Simulation summary

monoclinic ZrO2 (P21/c, no. 14), complex formed by a hydrogen interstitial defect and niobium replacing zirconium | PBE0 | Eb (positive if bound) for Nb_{Zr}^{+1} + H_{i}^{+1} → (Nb_{Zr}–H_{i})^{+2}: -0.11 eV | Eb (positive if bound) for Nb_{Zr}^{0} + H_{i}^{+1} → (Nb_{Zr}–H_{i})^{+1}: 0.09 eV | Eb (positive if bound) for Nb_{Zr}^{+1} + H_{i}^{-1} → (Nb_{Zr}–H_{i})^{0}: 0.68 eV | Eb (positive if bound) for Nb_{Zr}^{0} + H_{i}^{-1} → (Nb_{Zr}–H_{i})^{-1}: 0.26 eV | Eb (positive if bound) for Nb_{Zr}^{-1} + H_{i}^{-1} → (Nb_{Zr}–H_{i})^{-2}: -0.06 eV
rhombohedral perovskite LaAlO3, oxygen divacancy | PBE0 | Eb (positive if bound) for V_{O}^{+2} + V_{O}^{+2} → (V_{O}–V_{O})^{+4}: -0.20 eV | Eb (positive if bound) for V_{O}^{+1} + V_{O}^{+1} → (V_{O}–V_{O})^{+2}: 0.06 eV | Eb (positive if bound) for V_{O}^{0} + V_{O}^{+1} → (V_{O}–V_{O})^{+1}: 0.32 eV | Eb (positive if bound) for V_{O}^{0} + V_{O}^{0} → (V_{O}–V_{O})^{0}: 0.29 eV
alpha-quartz SiO2 (P3221, no. 154), complex formed by hafnium replacing silicon and aluminum replacing silicon | DFT (r2SCAN) | Eb (positive if bound) for Al_{Si}^{0} + Hf_{Si}^{0} → (Al_{Si}–Hf_{Si})^{0}: -0.06 eV | Eb (positive if bound) for Al_{Si}^{-1} + Hf_{Si}^{0} → (Al_{Si}–Hf_{Si})^{-1}: -0.16 eV
wurtzite GaN (P63mc), interstitial F next to interstitial H | DFT (r2SCAN) (remark: F_i–H_i(+2) can rearrange into a lower defect; F_i–H_i can rearrange into a lower defect; F_i can rearrange into a lower defect) | Eb (positive if bound) for F_{i}^{+1} + H_{i}^{+1} → (F_{i}–H_{i})^{+2}: 0.06 eV
h-BN (P63/mmc, no. 194), complex formed by a boron vacancy and magnesium replacing boron | PBE0 (remark: Mg_B–v_B(-2) may not be converged; Mg_B–v_B can rearrange into a lower defect; v_B can rearrange into a lower defect) | Eb (positive if bound) for Mg_{B}^{-1} + V_{B}^{-1} → (Mg_{B}–V_{B})^{-2}: 1.88 eV
wurtzite ZnO (P63mc), Mg on Zn's site next to N on O's site | hybrid DFT (HSE06) (remark: the host may rearrange around Mg_Zn–N_O(+3); the host may rearrange around N_O(+3)) | Eb (positive if bound) for EF at the VBM: -0.19 eV
2H-WSe2 (P63/mmc, no. 194), tungsten divacancy | hybrid DFT (HSE06) (remark: the host may rearrange around v_W–v_W(-1)) | Eb (positive if bound) for EF at midgap: 2.20 eV
monoclinic HfZrO4 (Pc, no. 7), complex formed by scandium replacing hafnium and lanthanum replacing hafnium, atomically ordered alloy | hybrid DFT (HSE06) (remark: the host may rearrange around La_Hf–Sc_Hf(0)) | Eb (positive if bound) for neutral pair from neutral constituents: 1.07 eV